We ran PBE0 on Li4CuGa2SbS8 [P-42m] and found that its mass density is 3.13 g/cm^3 and its ΔE vs. competing phases is 21 meV per atom.
When Ca2NbO6Ru [#14] is calculated with r2SCAN, the mass density is 5.22 g/cm^3, the ΔE vs. competing phases is 24 meV per atom and the energy of cohesion is 6.08 eV per atom.
We ran r2SCAN on MnBeZn14Ge16As24P8 [P1] and found that its mass density is 5.00 g/cm^3, its ΔE vs. competing phases is 14 meV per atom, its energy of cohesion is 3.14 eV per atom and its electronic DOS g(EF) is 0.00 per eV per atom.
When AlBr6La [#2] is calculated with r2SCAN, the mass density is 3.42 g/cm^3 and the energy of cohesion is 3.72 eV per atom.
When TaFeRuAl [F-43m] is calculated with r2SCAN, the mass density is 11.11 g/cm^3, the ΔE vs. competing phases is 32 meV per atom and the energy of cohesion is 6.14 eV per atom.
When Pt2ScZn [#225] is calculated with r2SCAN, the mass density is 13.11 g/cm^3, the ΔE vs. competing phases is 62 meV per atom, the energy of cohesion is 5.20 eV per atom and the electronic DOS g(EF) is 0.45 per eV per atom.
When Al2MgN4Si [#121] is calculated with r2SCAN, the mass density is 3.21 g/cm^3, the ΔE vs. competing phases is 43 meV per atom and the energy of cohesion is 5.55 eV per atom.
When Co3Ni2Pt [#5] is calculated with r2SCAN, the mass density is 11.71 g/cm^3, the ΔE vs. competing phases is 44 meV per atom and the electronic DOS g(EF) is 0.72 per eV per atom.
When Cu6Pd25S14Tl [#8] is calculated with r2SCAN, the mass density is 8.50 g/cm^3, the energy of cohesion is 3.99 eV per atom and the electronic DOS g(EF) is 0.343 per eV per atom.
We ran r2SCAN on Cs2Ni3PdTe4 [#21] and found that its mass density is 6.40 g/cm^3, its ΔE vs. competing phases is 87 meV per atom, its energy of cohesion is 3.34 eV per atom and its electronic DOS g(EF) is 0.37 per eV per atom.
When BaSr3In2O6Cl2 [P21] is calculated with r2SCAN, the mass density is 5.30 g/cm^3, the ΔE vs. competing phases is 25 meV per atom and the energy of cohesion is 4.86 eV per atom.
When Cd2Hg2Se3Te [#5] is calculated with r²SCAN+rVV10, the mass density is 6.83 g/cm^3, the ΔE vs. competing phases is 35 meV per atom and the energy of cohesion is 2.26 eV per atom.